Calculated properties

Formula & Space group & Functional & Convex hull distance ΔE_hull [meV per atom] & Mass per unit volume [g/cm3] \\
\hline
triclinic Li3Mn2(HP2O7)(P2O7) & P1 & r²SCAN+U & 36 & 2.87 \\